Q: What does r2SCAN meta-GGA give for PtCu3Zn (C2/m)?
A: The min. internuclear distance is 2.514 Å.

Q: What does DFT (PBEsol) give for Ga5P2As2Sb (C2)?
A: The min. internuclear distance is 2.360 Å.

Task: estimate the HSE06 hybrid DFT result for KMnF4 (P21/c).
Answer: min. internuclear distance 1.810 Å

Q: What does r2SCAN meta-GGA give for ZrTiSb2 (P21)?
A: The min. internuclear distance is 2.836 Å.

Task: estimate the r2SCAN meta-GGA result for Sc2Mn2Ga2C (C2/m).
Answer: min. internuclear distance 1.825 Å

Task: estimate the DFT (PBEsol) result for Au6In2Sn (C2/m).
Answer: min. internuclear distance 2.813 Å

Task: estimate the r2SCAN meta-GGA result for Mo2PtPd6 (C2/m).
Answer: min. internuclear distance 2.608 Å

Task: estimate the r2SCAN meta-GGA result for PdCu4 (C2/m).
Answer: min. internuclear distance 2.515 Å

Q: What does r2SCAN meta-GGA give for WP4 (C2/c)?
A: The min. internuclear distance is 2.204 Å.

Task: estimate the DFT (PBEsol) result for Ca2FeReO6 (P21/c) (remark: doubtful).
Answer: min. internuclear distance 1.924 Å

Task: estimate the HSE06 hybrid DFT result for La2CrO6 (C2/c).
Answer: min. internuclear distance 1.616 Å

Task: estimate the r2SCAN meta-GGA result for CoNi4Al5 (C2/m).
Answer: min. internuclear distance 2.439 Å

Task: estimate the r2SCAN meta-GGA result for Y2IrSi2 (C2/m).
Answer: min. internuclear distance 2.424 Å

Q: What does HSE06 hybrid DFT give for RbLiZnO2 (C2/m)?
A: The min. internuclear distance is 1.918 Å.

Task: estimate the DFT (PBEsol) result for Co2Ag2Cu3 (C2/m).
Answer: min. internuclear distance 2.279 Å

Task: estimate the HSE06 hybrid DFT result for MgCd2STe2 (Cm).
Answer: min. internuclear distance 2.440 Å